Relaxed structures from a DFT study of B on Ga's site at the As core of the 30° Shockley partial in GaAs (F-43m)

They can include metastable forms and reference structures, such as a clean host or a free molecule. Learned potentials proposed many of the starting structures, and made any amorphous part.

The defect in the dipole's cell (As288BGa287, charge -2), relaxed in r2SCAN:
576
Lattice="21.4436 -19.6645 0.9696 20.3312 19.6645 -0.8532 0 0 16.0337" pbc="T T T"
As 12.499 9.396 -0.359
Ga 28.731 10.263 -0.292
As 17.193 6.128 -0.182
As 24.155 6.129 -0.152
Ga 19.512 6.942 -0.151
Ga 26.461 6.953 -0.206
As 19.493 9.396 -0.163
As 26.436 9.406 -0.21
Ga 14.83 10.21 -0.232
Ga 21.811 10.216 -0.158
As 14.857 12.672 -0.205
Ga 24.136 13.5 -0.155
As 21.912 2.854 -0.071
Ga 17.251 3.675 -0.114
Ga 24.216 3.675 -0.098
As 21.822 12.671 -0.123
Ga 17.189 13.486 -0.13
As 24.179 15.95 -0.079
Ga 22.016 0.401 0.046
As 17.255 15.942 -0.044
Ga 19.589 16.776 -0.016
Ga 26.858 -2.861 0.237
Ga 12.893 -2.796 0.19
As 29.297 -6.949 0.404
Ga 10.705 -6.152 0.426
As 10.662 -3.725 0.412
As 31.642 -3.589 0.396
Ga 31.624 -6.074 0.497
As 8.4 -6.968 0.591
Ga 6.155 -2.851 0.716
Ga 34 -2.809 0.862
As 6.285 -0.398 0.888
Ga 4.013 0.413 0.934
As 41.219 -0.424 1.11
Ga 38.935 0.413 1.168
As 4.248 2.871 1.213
As 34.161 -0.365 1.281
Ga 6.62 3.653 1.303
As 6.654 6.121 1.385
Ga 34.491 3.751 1.506
As 34.529 6.193 1.533
Ga 9.007 6.885 1.546
Ga 11.332 10.243 1.618
As 11.419 2.802 1.715
As 32.19 2.997 1.674
As 13.69 6.124 1.727
Ga 29.91 7.014 1.668
As 29.892 9.454 1.687
As 9.412 -0.554 1.771
Ga 13.726 3.662 1.806
Ga 27.679 3.686 1.849
As 27.625 6.143 1.789
Ga 16.013 6.941 1.808
As 16.004 9.401 1.786
As 22.965 9.392 1.843
Ga 18.328 10.215 1.839
Ga 25.274 10.215 1.803
As 25.271 12.663 1.835
As 18.424 2.856 1.911
As 25.382 2.858 1.91
Ga 20.736 3.667 1.92
As 20.677 6.122 1.862
Ga 22.99 6.94 1.853
As 18.347 12.672 1.875
Ga 20.671 13.494 1.892
As 16.181 -0.406 2.044
As 23.213 -0.42 2.047
As 30.04 -0.41 1.954
Ga 11.595 0.353 1.991
Ga 18.499 0.403 2.034
Ga 25.514 0.403 2.009
As 20.726 15.949 1.977
Ga 23.051 16.784 1.951
As 18.734 -16.786 2.211
Ga 21.052 -15.961 2.181
As 21.036 -3.684 2.185
As 14.053 -3.633 2.229
Ga 16.359 -2.851 2.19
Ga 23.349 -2.872 2.19
As 21.113 -13.503 2.256
Ga 16.501 -12.661 2.311
Ga 23.437 -12.69 2.27
As 16.502 -10.21 2.329
As 23.454 -10.231 2.294
Ga 18.812 -9.4 2.289
Ga 25.782 -9.424 2.339
As 25.77 -6.964 2.309
As 18.786 -6.948 2.267
Ga 14.126 -6.093 2.314
Ga 21.098 -6.137 2.255
As 28.051 -3.685 2.285
Ga 30.371 -2.824 2.321
Ga 11.867 -9.386 2.442
As 11.835 -6.936 2.445
Ga 28.096 -6.144 2.38
Ga 9.525 -2.851 2.438
Ga 32.167 0.656 2.376
As 30.461 -10.288 2.483
As 32.795 -6.941 2.537
Ga 7.242 -6.17 2.617
As 7.257 -3.74 2.682
Ga 35.136 -6.153 2.758
As 35.191 -3.694 2.844
Ga 37.55 -2.891 2.939
Ga 7.553 0.382 2.948
As 2.878 -0.416 2.955
Ga 0.586 0.414 3.028
As 37.788 -0.436 3.152
Ga 35.507 0.366 3.247
As 7.784 2.829 3.331
As 35.62 2.856 3.459
Ga 33.377 7.011 3.549
Ga 10.155 3.577 3.632
As 10.169 6.066 3.609
Ga 31.084 3.854 3.687
As 31.051 6.27 3.675
Ga 12.493 6.925 3.705
As 12.498 9.403 3.654
Ga 28.738 10.238 3.716
As 14.922 2.847 3.849
As 28.841 2.864 3.84
As 17.189 6.124 3.828
Ga 26.464 6.954 3.799
As 19.491 9.393 3.845
As 26.434 9.404 3.797
Ga 14.828 10.219 3.778
As 14.85 12.683 3.807
As 21.912 2.852 3.933
Ga 17.239 3.668 3.896
Ga 24.214 3.67 3.908
As 24.158 6.125 3.854
Ga 19.509 6.938 3.859
Ga 21.809 10.213 3.852
As 21.819 12.668 3.887
Ga 17.184 13.49 3.882
Ga 24.134 13.492 3.858
As 24.177 15.947 3.937
As 19.724 -0.414 4.035
Ga 22.027 0.399 4.029
Ga 28.91 0.381 3.978
As 17.241 15.946 3.975
Ga 19.574 16.778 3.995
As 12.715 -0.42 4.129
As 26.625 -0.425 4.055
Ga 15.026 0.395 4.069
As 22.198 -16.785 4.178
Ga 17.583 -15.96 4.233
Ga 24.535 -15.964 4.189
As 17.552 -3.678 4.19
As 24.528 -3.695 4.219
Ga 19.854 -2.864 4.171
As 17.643 -13.5 4.298
As 24.597 -13.504 4.276
Ga 19.957 -12.683 4.267
Ga 26.935 -12.699 4.345
As 19.968 -10.225 4.29
Ga 15.34 -9.383 4.334
Ga 22.287 -9.413 4.293
As 22.266 -6.957 4.27
As 15.307 -6.932 4.306
Ga 24.587 -6.15 4.297
Ga 17.615 -6.128 4.264
Ga 12.92 -2.859 4.272
Ga 26.847 -2.871 4.253
As 13.041 -10.215 4.413
As 26.958 -10.233 4.36
As 29.303 -6.947 4.41
As 31.659 -3.587 4.4
Ga 29.296 -9.427 4.46
Ga 10.673 -6.117 4.472
Ga 31.631 -6.072 4.502
As 10.626 -3.657 4.48
As 8.388 -6.986 4.602
Ga 6.166 -2.9 4.731
Ga 34.04 -2.846 4.855
As 6.349 -0.439 4.918
Ga 32.252 0.653 4.86
Ga 4.059 0.414 4.973
As 41.171 -0.421 5.126
Ga 38.88 0.414 5.201
As 4.248 2.875 5.224
As 34.374 -0.43 5.276
Ga 6.601 3.682 5.307
As 6.648 6.142 5.397
Ga 34.512 3.758 5.479
As 34.536 6.199 5.53
As 32.228 2.979 5.636
Ga 8.993 6.921 5.573
Ga 11.331 10.251 5.631
As 11.381 2.776 5.729
As 13.677 6.107 5.74
Ga 29.904 7.011 5.708
As 29.891 9.445 5.71
Ga 13.714 3.638 5.819
Ga 27.668 3.685 5.827
As 27.617 6.14 5.797
Ga 16.005 6.931 5.816
As 15.998 9.392 5.793
Ga 18.324 10.207 5.847
Ga 25.273 10.204 5.814
As 30.239 -0.352 5.947
As 18.434 2.855 5.915
As 25.373 2.854 5.918
Ga 20.742 3.669 5.927
As 20.681 6.122 5.869
Ga 22.993 6.936 5.858
As 22.963 9.388 5.851
As 18.344 12.663 5.881
As 25.262 12.651 5.851
Ga 20.666 13.487 5.9
As 16.289 -0.42 6.046
Ga 18.577 0.403 6.034
Ga 25.469 0.399 6.041
As 20.716 15.942 5.981
Ga 23.035 16.779 5.961
As 23.176 -0.424 6.063
As 18.723 -16.785 6.222
Ga 21.044 -15.959 6.192
As 21.028 -3.684 6.192
Ga 16.399 -2.87 6.196
Ga 23.34 -2.875 6.199
Ga 11.615 0.36 6.244
As 21.11 -13.501 6.265
Ga 16.504 -12.652 6.313
Ga 23.435 -12.685 6.28
As 16.498 -10.2 6.334
As 23.456 -10.226 6.302
Ga 18.81 -9.398 6.296
As 25.778 -6.955 6.319
As 18.78 -6.946 6.273
Ga 14.156 -6.146 6.329
Ga 21.093 -6.137 6.263
As 14.109 -3.698 6.257
As 28.075 -3.668 6.289
Ga 30.4 -2.787 6.32
Ga 11.879 -9.437 6.43
Ga 25.785 -9.417 6.353
As 11.866 -7.003 6.415
Ga 28.109 -6.134 6.388
As 30.455 -10.265 6.501
As 32.792 -6.935 6.55
Ga 7.236 -6.204 6.634
Ga 9.53 -3 6.606
As 7.229 -3.77 6.721
Ga 35.132 -6.148 6.778
As 35.176 -3.688 6.88
As 2.851 -0.419 6.945
Ga 37.529 -2.876 6.958
Ga 0.573 0.418 7.012
Ga 7.344 0.41 7.014
As 37.709 -0.415 7.2
As 9.523 -0.622 7.282
Ga 35.413 0.447 7.332
As 7.758 2.838 7.33
As 35.6 2.907 7.478
As 10.159 6.066 7.62
Ga 33.378 6.988 7.557
Ga 10.15 3.58 7.657
Ga 31.084 3.731 7.674
As 31.071 6.182 7.675
Ga 12.489 6.922 7.717
As 12.495 9.4 7.663
Ga 28.728 10.23 7.729
As 28.811 2.884 7.839
As 17.194 6.129 7.835
Ga 26.458 6.94 7.811
As 26.43 9.39 7.808
Ga 14.828 10.211 7.787
As 14.855 12.673 7.814
Ga 28.992 0.439 7.91
As 14.944 2.845 7.854
As 21.913 2.85 7.943
Ga 17.253 3.676 7.899
Ga 24.216 3.67 7.918
As 24.152 6.122 7.865
Ga 19.513 6.94 7.867
As 19.49 9.394 7.855
Ga 21.807 10.209 7.861
As 21.81 12.662 7.898
Ga 17.187 13.486 7.887
Ga 24.122 13.482 7.871
As 24.144 15.933 7.949
As 26.69 -0.413 8.029
As 17.248 15.942 7.973
Ga 19.579 16.777 8.003
As 19.719 -0.416 8.074
Ga 15.195 0.401 8.061
Ga 22.018 0.397 8.057
As 22.194 -16.784 8.185
Ga 17.582 -15.954 8.247
Ga 24.53 -15.962 8.204
As 17.559 -3.683 8.213
As 24.535 -3.688 8.223
Ga 19.86 -2.867 8.187
As 12.948 -0.455 8.172
As 17.639 -13.494 8.306
As 24.594 -13.504 8.285
Ga 19.955 -12.681 8.277
As 19.968 -10.223 8.298
Ga 22.287 -9.411 8.302
As 22.268 -6.954 8.276
As 15.31 -6.944 8.34
Ga 17.617 -6.135 8.279
Ga 24.591 -6.145 8.305
Ga 12.982 -2.914 8.286
Ga 26.856 -2.863 8.252
Ga 26.932 -12.704 8.366
As 13.037 -10.234 8.426
As 26.956 -10.237 8.376
Ga 15.338 -9.397 8.353
As 29.298 -6.948 8.427
As 31.642 -3.588 8.414
Ga 29.292 -9.428 8.484
Ga 10.735 -6.302 8.465
Ga 31.624 -6.073 8.517
As 10.755 -3.898 8.473
As 8.396 -7.006 8.612
Ga 6.114 -2.898 8.751
Ga 34 -2.807 8.879
As 6.158 -0.435 8.953
Ga 3.918 0.426 9.007
As 41.207 -0.424 9.128
Ga 38.926 0.414 9.183
As 4.23 2.873 9.242
As 34.162 -0.363 9.295
Ga 6.604 3.653 9.34
As 6.647 6.119 9.417
Ga 34.49 3.751 9.523
As 34.527 6.193 9.551
Ga 8.999 6.882 9.609
Ga 11.328 10.239 9.644
As 11.431 2.786 9.723
As 32.19 2.997 9.691
As 13.689 6.119 9.746
Ga 29.909 7.001 9.688
As 29.896 9.437 9.709
As 9.584 -0.637 9.846
Ga 13.741 3.657 9.824
As 27.623 6.136 9.807
Ga 16.013 6.939 9.825
As 16 9.397 9.804
Ga 25.275 10.209 9.821
As 18.435 2.856 9.925
As 25.381 2.855 9.927
Ga 20.744 3.67 9.935
Ga 27.677 3.68 9.867
As 20.681 6.123 9.879
Ga 22.993 6.939 9.87
As 22.965 9.391 9.861
Ga 18.325 10.212 9.857
As 18.341 12.668 9.894
As 25.272 12.656 9.855
Ga 20.663 13.488 9.914
As 30.038 -0.409 9.97
Ga 25.513 0.401 10.024
As 20.709 15.943 9.996
Ga 23.028 16.777 9.981
As 16.274 -0.415 10.119
As 23.212 -0.421 10.063
Ga 18.567 0.406 10.079
As 18.729 -16.785 10.229
Ga 21.047 -15.958 10.204
As 21.039 -3.685 10.203
Ga 16.406 -2.865 10.218
Ga 23.35 -2.873 10.207
Ga 11.767 0.376 10.157
As 21.109 -13.501 10.274
Ga 16.5 -12.663 10.327
Ga 23.433 -12.689 10.292
As 16.501 -10.212 10.346
As 23.451 -10.23 10.313
Ga 18.811 -9.402 10.306
As 25.767 -6.963 10.33
As 18.787 -6.95 10.284
Ga 21.098 -6.138 10.272
As 14.111 -3.672 10.318
As 28.049 -3.683 10.302
Ga 30.37 -2.823 10.338
Ga 25.779 -9.423 10.366
Ga 14.155 -6.132 10.36
Ga 28.094 -6.142 10.4
Ga 9.582 -3.033 10.432
Ga 32.167 0.656 10.392
As 30.456 -10.29 10.519
Ga 11.89 -9.46 10.46
As 11.884 -7.034 10.467
As 32.793 -6.944 10.557
Ga 7.246 -6.188 10.636
As 7.259 -3.753 10.7
Ga 35.134 -6.155 10.777
As 35.188 -3.695 10.862
Ga 7.496 0.341 10.909
Ga 37.546 -2.891 10.958
As 2.823 -0.425 11.008
Ga 0.548 0.417 11.06
As 37.784 -0.436 11.17
Ga 35.504 0.367 11.265
As 7.818 2.777 11.327
As 35.616 2.858 11.479
As 10.18 5.992 11.647
Ga 33.381 7 11.579
Ga 10.212 3.465 11.713
Ga 31.084 3.852 11.707
As 31.051 6.266 11.697
Ga 12.486 6.902 11.73
As 12.494 9.385 11.673
Ga 28.739 10.237 11.734
As 17.194 6.126 11.844
Ga 26.465 6.954 11.817
As 26.436 9.403 11.815
Ga 14.822 10.209 11.798
As 14.846 12.675 11.826
As 14.943 2.853 11.865
As 28.841 2.863 11.859
Ga 17.255 3.673 11.909
Ga 24.217 3.672 11.926
As 24.16 6.127 11.872
Ga 19.512 6.941 11.877
As 19.493 9.394 11.863
Ga 21.811 10.214 11.87
As 21.821 12.667 11.904
Ga 17.179 13.485 11.902
Ga 24.137 13.493 11.877
As 24.18 15.942 11.947
Ga 28.909 0.381 11.996
As 21.915 2.854 11.951
As 17.235 15.942 11.994
Ga 19.567 16.775 12.018
As 19.754 -0.415 12.081
As 26.623 -0.423 12.073
Ga 15.07 0.408 12.105
Ga 22.049 0.402 12.059
As 22.191 -16.785 12.201
Ga 24.532 -15.966 12.226
As 17.571 -3.684 12.226
As 24.528 -3.693 12.237
Ga 19.87 -2.867 12.197
Ga 17.579 -15.96 12.252
As 17.64 -13.5 12.316
As 24.592 -13.506 12.299
Ga 19.953 -12.682 12.286
As 19.965 -10.225 12.309
Ga 22.284 -9.412 12.312
As 15.323 -6.951 12.349
As 22.264 -6.957 12.288
Ga 17.627 -6.134 12.29
Ga 24.586 -6.148 12.316
Ga 26.846 -2.869 12.271
Ga 12.922 -2.842 12.315
As 12.743 -0.358 12.33
Ga 26.934 -12.714 12.383
As 26.957 -10.244 12.384
Ga 15.346 -9.399 12.362
As 29.299 -6.946 12.43
As 31.657 -3.587 12.418
As 13.048 -10.231 12.455
Ga 29.291 -9.425 12.489
Ga 10.713 -6.199 12.457
Ga 31.628 -6.073 12.521
As 10.684 -3.771 12.459
As 8.401 -6.988 12.619
Ga 6.159 -2.873 12.745
Ga 34.038 -2.847 12.873
Ga 32.252 0.651 12.877
As 6.38 -0.439 12.956
Ga 4.088 0.392 12.984
As 41.152 -0.424 13.157
Ga 38.867 0.414 13.225
As 4.264 2.856 13.242
As 34.374 -0.431 13.294
Ga 6.64 3.608 13.339
As 6.665 6.092 13.415
Ga 34.511 3.757 13.503
As 34.536 6.197 13.561
Ga 9.005 6.892 13.591
Ga 11.329 10.243 13.646
As 9.715 -0.439 13.735
As 32.227 2.977 13.655
Ga 29.905 7.018 13.727
As 29.893 9.453 13.731
As 11.46 2.507 13.788
Ga 13.705 3.585 13.844
Ga 27.669 3.688 13.845
As 13.667 6.067 13.755
As 27.619 6.144 13.816
Ga 15.994 6.911 13.831
As 15.993 9.378 13.809
Ga 25.286 10.229 13.83
As 18.438 2.861 13.935
As 25.374 2.857 13.937
Ga 20.746 3.674 13.944
As 20.687 6.129 13.887
Ga 22.999 6.947 13.876
As 22.975 9.401 13.868
Ga 18.32 10.2 13.864
As 18.343 12.659 13.898
As 25.293 12.682 13.862
Ga 20.666 13.486 13.917
As 30.239 -0.352 13.965
As 20.723 15.941 13.996
Ga 23.045 16.779 13.974
As 16.291 -0.411 14.086
As 23.186 -0.422 14.092
B 11.64 0.335 14.051
Ga 18.579 0.41 14.065
Ga 25.476 0.402 14.064
As 18.719 -16.785 14.241
Ga 21.04 -15.959 14.214
As 21.034 -3.685 14.219
Ga 16.395 -2.862 14.215
Ga 23.345 -2.873 14.221
As 21.106 -13.501 14.283
Ga 16.505 -12.658 14.336
Ga 23.431 -12.684 14.3
As 23.454 -10.225 14.32
Ga 18.811 -9.399 14.318
As 25.777 -6.955 14.336
As 18.784 -6.948 14.3
Ga 21.096 -6.138 14.285
As 14.107 -3.689 14.287
As 28.074 -3.665 14.307
Ga 30.399 -2.787 14.337
As 16.502 -10.207 14.361
Ga 25.784 -9.417 14.371
Ga 14.153 -6.138 14.352
Ga 28.106 -6.13 14.405
As 30.457 -10.285 14.515
Ga 11.878 -9.422 14.465
As 11.863 -6.986 14.456
Ga 9.588 -2.78 14.451
As 32.79 -6.941 14.566
Ga 7.269 -6.132 14.644
As 7.3 -3.689 14.711
Ga 35.129 -6.152 14.796
As 35.175 -3.691 14.897
Ga 37.528 -2.879 14.978
As 2.86 -0.421 14.951
Ga 7.776 0.325 15.047
Ga 0.584 0.417 15.027
As 37.705 -0.418 15.224
Ga 35.411 0.444 15.353
As 7.827 2.801 15.37
As 35.601 2.903 15.498
Ga 10.203 3.509 15.649
As 10.191 6.019 15.61
Ga 33.373 7.003 15.584
Ga 31.085 3.735 15.692
As 31.071 6.187 15.694
Ga 12.494 6.918 15.725
As 12.69 -0.327 15.876
Ga 28.995 0.441 15.929
As 14.944 2.853 15.876
As 28.813 2.887 15.856
As 26.695 -0.411 16.05
Ga 15.02 0.4 16.014
As 19.715 -0.414 16.097
As 22.203 -16.785 16.198
Ga 24.543 -15.967 16.215
As 17.548 -3.676 16.236
As 24.538 -3.687 16.243
Ga 19.852 -2.866 16.207
Ga 17.582 -15.956 16.266
As 17.641 -13.497 16.327
As 24.597 -13.508 16.297
Ga 19.955 -12.681 16.296
As 19.97 -10.224 16.318
Ga 22.288 -9.41 16.32
As 22.271 -6.954 16.296
Ga 17.612 -6.128 16.3
Ga 24.592 -6.143 16.322
Ga 26.94 -12.717 16.369
As 26.959 -10.246 16.384
Ga 15.335 -9.393 16.373
As 15.306 -6.942 16.358
As 13.03 -10.213 16.462
Ga 29.293 -9.429 16.49
